First-principles data

TaSnPt2Te8 [P2/m] (+1.5% biaxial strain in the (001) plane) was studied in rev-vdW-DF2, where its electronic density of states near the Fermi level (within about 0.4 eV) equals 0.568 states/eV per atom, its strain-induced change in total energy equals 2.399 meV/atom and its average in-plane stress (tensile positive) equals 0.941 GPa. trigonal Sc$_{2}$Ge$_{2}$Te$_{5}$ [P$\bar{3}$m1] (uniaxial strain ε = +3% along [1$\bar{1}$00]) was studied in rev-vdW-DF2, where its atomic volume equals 29.0 Å^3/atom.